Calculations on the V_Os–N complex in cubic OsAl (#221) (N coordinated by 2 Al and 3 Os) with r²SCAN yield a shortest N-Al distance of 1.81 Å, a shortest N-Os distance of 2.08 Å, a distance of N from the nearest ideal Al site (an occupied one) of 1.50 Å and a distance of N from the nearest vacated Os site of 2.2 Å.
Calculations on a N interstitial (Nᵢ) in cubic RuAl (#221) (energetically preferred site, N with 2 Al and 4 Ru neighbors) with r²SCAN yield a shortest N-Al distance of 1.83 Å, a shortest N-Ru distance of 2.10 Å and a distance of N from the nearest ideal Al site of 1.49 Å.
With r²SCAN, we obtain for the V_Ir–N complex in cubic IrAl (#221) (N coordinated by 4 Al and 1 Ir) (remark: the real crystal is probably full of vacancies, unlike this ideal one) a shortest N-Al distance of 1.94 Å, a shortest N-Ir distance of 2.08 Å and a distance of N from the nearest ideal Ir site (a vacated one) of 1.20 Å.
With r²SCAN, we obtain for interstitial N at the Σ3 (112)[1-10] symmetric tilt grain boundary in L12 Al3Sc (1.22 solute atoms per nm²) a shortest N-Al distance of 1.95 Å, a shortest N-Sc distance of 2.16 Å and an expansion normal to the boundary, relative to the clean one of -0.01 Å.
Calculations on a pair of substitutional tungsten (replacing aluminum) and interstitial nitrogen atoms in cubic Al (#225) (supercell: 108 sites, separation: 2.08 Å, shared host neighbors: none, Al neighbors of N: 3) with r²SCAN yield a shortest N-Al distance of 1.82 Å.
Calculations on the V_Al–N complex in tetragonal TiAl (#123) (N coordinated by 1 Al and 4 Ti) with r²SCAN (remark: run without spin, though r2SCAN would give the crystal moments) yield a shortest N-Al distance of 1.96 Å, a shortest N-Ti distance of 2.02 Å, a distance of N from the nearest ideal Al site (an occupied one) of 1.90 Å and a distance of N from the nearest vacated Al site of 2.2 Å.
With r²SCAN, we obtain for the V_Al–N complex in tetragonal TiAl₃ (#139) (energetically preferred Al site, 3 Al and 2 Ti in the coordination shell of N) a shortest N-Al distance of 1.96 Å, a shortest N-Ti distance of 1.96 Å, a distance of N from the nearest ideal Al site (an occupied one) of 1.86 Å and a distance of N from the nearest vacated Al site of 2.0 Å.